Simulation summary

When the gas-phase DEA pathway of WF<sub>2</sub>(OH) with WF<sub>2</sub>⁻ as the ionic fragment and OH as the neutral fragment is calculated with B2GP-PLYP-D3(BJ)//ωB97X-D3(BJ) (remark: not checked against measurements; a ground state's spin is unsure), the thermochemical reaction threshold ΔE(0 K) is 3.36 eV.
We ran r²SCAN on r²SCAN+rVV10 geometries on a C atom (bonded to H and 2 C, and to Ru of the surface; C-C 1.42 to 1.46 Å, C-surface Ru 2.36 Å) of intact adsorbed thiophene on Ru(0001) slab with an ordered (2×2) overlayer of O adatoms in threefold hcp positions (¼ monolayer) (θ = 0.99 nm⁻²) (remark: partly dissociated, with a bond stretched by over 18%; a bond of the surface opens) and found that its ground-state Bader charge of C is -0.15 e, its net Bader charge of the core-ionized carbon atom, core-hole charge included is -1.20 e and its number of electrons gained by the adsorbate on core-hole formation from Bader analysis, which overestimates the charge transfer is 0.85.
We ran r²SCAN+rVV10 on the reaction Ti(NMe2)4 → Ti(NMe2)3* + NMe2* (dissociative adsorption) on pristine W(110) surface (surface supercell of 1.13 nm²) and found that its ΔZPE‡ (transition state minus adsorbed state) is -0.01 eV, its zero-point correction to E<sub>TS</sub>, with the separated reactants as the zero of energy is -0.03 eV, its ΔE<sub>ZPE</sub> of adsorption, prior to reaction is -0.02 eV and its ZPE(product) − ZPE(separated reactants) is -0.01 eV.
We ran r²SCAN on a B atom occupying a Si lattice site neighboring the C self-interstitial in 4H-SiC (4H polytype, charge 0, Cs symmetry, atom: the defect's C, with 1 B and 2 C as neighbours) and found that its on-site force constant along the stiffest axis (all other atoms fixed) is 52.3 eV/Å², its intermediate principal value of the onsite force-constant tensor Φ<sub>ii</sub> (all other atoms clamped) is 29.5 eV/Å² and its smallest eigenvalue of the on-site force-constant matrix with all other atoms held fixed is 6.03 eV/Å².